Simulation summary

## wurtzite gallium(III) nitride (space group No. 186), scandium–hydrogen complex (Sc_Ga–H_i), charge +1, atom: Ga with 4 N at 1.91 to 2.05 Å, 2.1 Å from the defect
PBEsol ΔSCF on r2SCAN geometries results
remark: such values missed their lab check, which had only other elements
core-level Ga 2p binding-energy shift (relative to the perfect crystal): 0.76 eV

## amorphous HfO2 film on amorphous In3GaZn2O8, Ga atom (bonded to 4 O at 1.80 to 1.93 Å; 3.7 Å from the defect's centre; 0.9 Å into the amorphous HfO2 from the interface) at N on O's site with added H (charge +6; 1.2 Å into the amorphous In3GaZn2O8 from the interface) in a stack
r2SCAN ΔSCF on HSE06 geometries results
remark: atoms' shifts narrowly missed their lab check; one small model of the interface; includes a wider rearrangement of the stack; atoms move off their sites
core-level Ga 2p binding-energy shift (relative to the same atom without the defect): 1.07 eV

## zinc blende gallium antimonide (space group No. 216), gallium–antimony divacancy (V_Ga–V_Sb), charge -2, atom: Ga with 3 Sb at 2.61 to 2.62 Å, 3.2 Å from the defect
HSE06 ΔSCF on r2SCAN geometries results
remark: such values missed their lab check, which had only other elements; one k-point can split like atoms by about 0.3 eV
core-level Ga 2p binding-energy shift (relative to the perfect crystal): 0.27 eV

## zinc blende gallium(III) arsenide, silicon–tellurium complex (Si_As–Te_As), charge 0, atom: Ga with 1 Si at 2.36 Å, 2 As at 2.44 Å and 1 Te at 2.71 Å, 2.4 Å from the defect
PBEsol ΔSCF on r2SCAN geometries results
remark: such values missed their lab check, which had only other elements; one k-point can split like atoms by about 0.3 eV
core-level Ga 2p binding-energy shift (relative to the perfect crystal): -0.12 eV